Simulation summary

rhombohedral SbInSe₂Te [R3m] by PBE+D3(BJ) => lattice constant a 4.119 Å, lattice parameter c 28.04 Å, density 6.316 g/cc, nearest-neighbor distance averaged over all atoms 2.854 Å
monoclinic LiBi₈InTe₁₄ [P2/m], ε_[010] = -3%, uniaxial by PBE+D3(BJ) => lattice constant a 7.584 Å, lattice parameter b 4.244 Å, lattice parameter c 23.76 Å, density 7.774 g/cc, nearest-neighbor distance averaged over all atoms 3.033 Å, shortest center-to-vertex distance in the Bi coordination polyhedron 3.010 Å